DFT results

[DFT-PBEsol] migration of Si atoms through the bulk tungsten lattice (remark: the same calculation in r2SCAN missed its lab check): migration energy of the Si–vacancy pair on W sites = 1.85 eV
[PBE0-D3(BJ)/SMD//B3LYP-D4 with 12 explicit outer waters] reaction of the [Cr(C3H2O4)(H2O)4]⁺ cation with the C3H2O4²⁻ dianion in water to produce [Cr(C3H2O4)2(H2O)2]⁻ plus 2 H2O, ligand, in any protonation state: malonate (remark: the same calculation in ωB97M-V/SMD missed its lab check; the method's mean absolute error on like measurements is 3.3 log units): lg K for complex formation at 25 °C = 6.2
[r²SCAN+rVV10] layered hexagonal GaN co-doped with 8.33 cat% Li and 16.7 cat% Zr, held flat, fully relaxed Ga36Zr8Li4N48 supercell, one special quasi-random structure: cell volume divided by the number of cation sites = 23.17 Å³, c/a lattice parameter ratio = 1.360
[RPBE//rev-vdW-DF2] the reaction Co(CO)4* → Co(CO)3* + CO* on Al/Co-terminated CoAl(110) precovered with 2.2 CH3CH(CH2)CH3 per nm², 0.91 nm² cell: saddle-point energy with respect to the gaseous reactant = -2.03 eV